First-principles data

LuVO4 (space group C2/c), Ru substituting for Lu, 1 in 4 / DFT (PBEsol) / total spin moment m$_s$ of the cell: 1 μB
Ca4Al6O13 (space group I-43m), H substituting for O (3-fold site), 1 in 26 / DFT (PBEsol) (remark: doubtful) / total spin moment m$_s$ of the cell: 0.407 μB / highest spin magnetic moment among all atomic sites: 0.004 μB